Compound, Symmetry, System, Functional, Remark, Result
CuAu-I ordered InGaAs2, -, "silicon atom occupying a gallium lattice site neighboring a silicon atom occupying an indium lattice site, an ordered alloy", HSE06 hybrid DFT, Si_Ga–Si_In(+2) can rearrange into a lower defect, "pair binding energy (Fermi energy at the valence band edge, positive means attraction) -0.31 eV; pair binding energy (Fermi energy at mid-gap, positive means attraction) -0.31 eV; pair binding energy (Fermi energy at the conduction band edge, positive means attraction) -0.31 eV; pair binding energy (neutral pair from neutral constituents, positive means attraction) -0.31 eV"
rhombohedral SrMn(SO4)2, #148, "(10-14) surface plane, O-terminated, with O and O beneath, from the bulk band edges", HSE06 hybrid DFT, -, electron affinity 1.4 eV
tetragonal Zn3BeS4, #121, "zinc vacancy defect, site 2a at 0 0 0", r2SCAN with HSE06 band edges, -, emission FWHM at 300 K for electron capture in charge state -1 0.37 eV
tetragonal TiSn2O6, #136, "(101) surface plane, O-terminated, with SnO beneath, from the bulk band edges", r2SCAN meta-GGA, -, electron affinity 5.1 eV
rhombohedral KIrF6, #148, "(01-12) surface plane, F-terminated, with F beneath, from the bulk band edges", HSE06 hybrid DFT, -, electron affinity 6.6 eV
hexagonal Ba3Sr3As2P4, #189, "(11-20) surface plane, terminated by 2 Ba, with Ba beneath, from the bulk band edges", HSE06 hybrid DFT, "The ionisation energy lies outside the usual range, so it may be wrong", electron affinity 0.8 eV
beta-CoSO4, -, "(100) surface plane, O-terminated, with S and 3 O beneath, from the bulk band edges", HSE06 hybrid DFT, -, electron affinity 5.4 eV
monoclinic NaTlBeF4, #11, -, HSE06 hybrid DFT, -, calculated Eg (monolayer) 6.36 eV
monoclinic AlNbO4, #12, -, r2SCAN meta-GGA, -, nearest-neighbour bond length d(Nb–O) 1.79 Å; nearest-neighbour bond length d(Al–O) 1.84 Å
SrMg2Bi2, P-3m1, "(10-11) surface, ending in Mg over Bi", r2SCAN+rVV10, -, E_surf 0.5 J m-2
cubic ScCrF6, #225, "(100) surface plane, F-terminated, with ScCrF4 beneath, from the bulk band edges", HSE06 hybrid DFT, -, E_vac − E_VBM 10.2 eV
hexagonal KZnAs, #194, "(11-20) surface plane, terminated by half a plane of KZnAs, with KZnAs beneath", r2SCAN+rVV10, -, isotropic surface stress f (tensile positive) -0.3 N/m
hexagonal K2Pb3(CO3)3F2, #194, -, r2SCAN+rVV10, -, E_exf 37.6 meV/Å²; exfoliation energy E_exf 48 meV atom⁻¹; monolayer ionization potential 5.42 eV; E_vac − E_CBM (monolayer) 1.53 eV
alpha-SnO, P4/nmm, F on O's site next to a vacancy of Sn, HSE06 hybrid DFT, -, "pair binding energy (Fermi energy at the valence band edge, positive means attraction) 0.85 eV; pair binding energy (Fermi energy at mid-gap, positive means attraction) 0.85 eV; pair binding energy (Fermi energy at the conduction band edge, positive means attraction) 0.85 eV; pair binding energy (neutral pair from neutral constituents, positive means attraction) 1.46 eV"
tetragonal Ag2MgSiS4, #82, aluminum atom occupying a magnesium lattice site, HSE06 hybrid DFT, further charges may be stable, (1+/0) donor level above the valence band 2.87 eV; (1+/0) donor level below the conduction band 0.06 eV
MgSe2O5, Pbcn, -, r2SCAN meta-GGA, -, E_hull 0.0 meV atom⁻¹; cohesive energy per atom 4.04 eV atom⁻¹; ρ 4.06 g/cc